- melt-quenched amorphous 63HfO₂-18.5Ta₂O₅-11Y₂O₃-7.5La₂O₃ (mol%): r²SCAN (remark: a learned potential made the glass) static dielectric constant 19.7
- melt-quenched amorphous 72.9Nb₂O₅-14Ga₂O₃-13.1SiO₂ (mol%): r²SCAN (remark: a learned potential made the glass) static dielectric constant 20.0
- melt-quenched amorphous Hf₀.₆₇Zr₀.₃₃O₁.₆₀₇N₀.₂₆₂: r²SCAN (remark: a learned potential made the glass) static dielectric constant 21.1
- melt-quenched amorphous 69.5ZnO-23.5MgO-7Ga₂O₃ (mol%): r²SCAN (remark: a learned potential made the glass) static dielectric constant 11.4
- melt-quenched amorphous 76SnO₂-24GeO₂ (mol%): r²SCAN (remark: a learned potential made the glass) static dielectric constant 12.9
- melt-quenched amorphous Ge₂₇As₂₃Se₃₁S₁₉: r²SCAN (remark: a learned potential made the glass) static dielectric constant 10.5
- melt-quenched amorphous 52.7In₂O₃-47.3SnO₂ (mol%): r²SCAN (remark: a learned potential made the glass) static dielectric constant 14.8
- melt-quenched amorphous 85.7SiO₂-14.3Al₂O₃ (mol%): r²SCAN (remark: a learned potential made the glass) static dielectric constant 4.45
- melt-quenched amorphous 26.6Al₂O₃-43MgO-20.3TiO₂-10.1HfO₂ (mol%): r²SCAN (remark: a learned potential made the glass) static dielectric constant 11.6
- melt-quenched amorphous 77.3SnO₂-22.7In₂O₃ (mol%): r²SCAN (remark: a learned potential made the glass) static dielectric constant 15.4
- melt-quenched amorphous 70.7SnO₂-19.8In₂O₃-9.6GeO₂ (mol%): r²SCAN (remark: a learned potential made the glass) static dielectric constant 15.3
- melt-quenched amorphous 32.3In₂O₃-29Ga₂O₃-38.7ZnO (mol%): r²SCAN (remark: a learned potential made the glass) static dielectric constant 12.9
- melt-quenched amorphous 60.1ZnO-23.1In₂O₃-16.8Ga₂O₃ (mol%): r²SCAN (remark: a learned potential made the glass) static dielectric constant 14.3
- melt-quenched amorphous 67.1ZrO₂-22Al₂O₃-11TiO₂ (mol%): r²SCAN (remark: a learned potential made the glass) static dielectric constant 18.6
- melt-quenched amorphous 41.2B₂O₃-47.3SiO₂-11.5Na₂O (mol%): r²SCAN (remark: a learned potential made the glass) static dielectric constant 4.47
- melt-quenched amorphous 79SnO₂-21ZrO₂ (mol%): r²SCAN (remark: a learned potential made the glass) static dielectric constant 15.4
- melt-quenched amorphous 53.8Al₂O₃-46.2HfO₂ (mol%): r²SCAN (remark: a learned potential made the glass) static dielectric constant 12.6
- melt-quenched amorphous In₁₉Si₁₇Se₆₄: r²SCAN (remark: a learned potential made the glass) static dielectric constant 10.4
- melt-quenched amorphous 58.7In₂O₃-15.9GeO₂-14.3SiO₂-11.1ZrO₂ (mol%): r²SCAN (remark: a learned potential made the glass) static dielectric constant 15.4
- amorphous Zr71Hf29 oxynitride with 37% N: r²SCAN (remark: a learned potential made the glass) static dielectric constant 28.1
- amorphous Al90Sc10 oxynitride with 27% N: r²SCAN (remark: a learned potential made the glass) static dielectric constant 10.2
- amorphous Zr61Hf23Al16 oxide: r²SCAN (remark: a learned potential made the glass) static dielectric constant 20.6
- melt-quenched amorphous 38.5In₂O₃-37ZnO-9.6Ga₂O₃-14.8WO₃ (mol%): r²SCAN (remark: a learned potential made the glass) static dielectric constant 17.2
- melt-quenched amorphous Sn₈Se₅₁S₄₁: r²SCAN (remark: a learned potential made the glass) static dielectric constant 7.89